When 1T-PtTe2 is calculated with Boltzmann equation in r²SCAN+rVV10, the coherence fraction κC/(κP + κC) at room temperature from r2SCAN BTE calculations is 0.30 % and the mean relative phonon linewidth at room temperature (BTE, r2SCAN) is 0.46 %.